DFT results

[r2SCAN meta-GGA] Hf3GeCN (P-3m1): free-carrier plasma energy without interband screening = 4.16 eV, minimum unscreened plasma energy over polarizations = 3.89 eV, lowest plasmon excitation energy = 19.81 eV, LSPR quality factor −ε′/ε″ (λ = 633 nm) = 0.17, αs (opaque sample) = 39 %, visible light transmittance of a 10 nm film = 22 %
[r2SCAN meta-GGA] SrCu2Ge2 (I4/mmm): free-carrier plasma energy without interband screening = 5.83 eV, minimum unscreened plasma energy over polarizations = 5.34 eV, lowest plasmon excitation energy = 13.86 eV, αs (opaque sample) = 44 %, visible light transmittance of a 10 nm film = 39 %, width of the hyperbolic region = 0.00 eV
[r2SCAN meta-GGA] ScZr3In4 (P4/mmm): free-carrier plasma energy without interband screening = 4.43 eV, minimum unscreened plasma energy over polarizations = 3.13 eV, lowest plasmon excitation energy = 14.10 eV, αs (opaque sample) = 48 %, visible light transmittance of a 10 nm film = 28 %, width of the hyperbolic region = 0.00 eV
[r2SCAN meta-GGA] CaAu4Sb (F-43m): free-carrier plasma energy without interband screening = 3.62 eV, lowest plasmon excitation energy = 11.06 eV, interband absorption onset energy = 0.49 eV, αs (opaque sample) = 45 %, visible light transmittance of a 10 nm film = 21 %, mean ε2 over 800–2500 nm (interband only, no Drude term) = 24
[r2SCAN meta-GGA] SrPd3Pt2 (P6/mmm): free-carrier plasma energy without interband screening = 4.77 eV, minimum unscreened plasma energy over polarizations = 3.89 eV, lowest plasmon excitation energy = 7.58 eV, LSPR quality factor −ε′/ε″ (λ = 633 nm) = 0.39, αs (opaque sample) = 35 %, visible light transmittance of a 10 nm film = 23 %
[r2SCAN meta-GGA] Hf4ZrN6 (Cmcm): free-carrier plasma energy without interband screening = 3.54 eV, minimum unscreened plasma energy over polarizations = 2.60 eV, lowest plasmon excitation energy = 15.16 eV, αs (opaque sample) = 58 %, visible light transmittance of a 10 nm film = 73 %, width of the hyperbolic region = 0.28 eV
[r2SCAN meta-GGA] Hf2RhZn (P4/mmm): free-carrier plasma energy without interband screening = 4.48 eV, minimum unscreened plasma energy over polarizations = 4.08 eV, lowest plasmon excitation energy = 13.61 eV, αs (opaque sample) = 43 %, visible light transmittance of a 10 nm film = 24 %, width of the hyperbolic region = 0.00 eV
[r2SCAN meta-GGA] TiNbIn2 (P4/mmm): free-carrier plasma energy without interband screening = 3.65 eV, minimum unscreened plasma energy over polarizations = 3.31 eV, lowest plasmon excitation energy = 14.30 eV, αs (opaque sample) = 46 %, visible light transmittance of a 10 nm film = 29 %, width of the hyperbolic region = 0.00 eV